Calculated properties

compound	symmetry	functional	absorptive part of the interband relative permittivity at 0.5 eV	absorptive part of the interband relative permittivity at 0.75 eV	absorptive part of the interband relative permittivity at 1 eV	absorptive part of the interband relative permittivity at 1.25 eV	absorptive part of the interband relative permittivity at 1.5 eV	absorptive part of the interband relative permittivity at 2 eV
Au5Zn2	C2/c	DFT-r2SCAN	107	72	50	33	19	7.0